First-principles data

At the r2SCAN+rVV10 level, As2MgSe4 (R-3m, rhombohedral) shows an average Bader charge of Mg of 1.66 e, an average Bader charge of As of 0.66 e and an average Bader charge of Se of -0.75 e.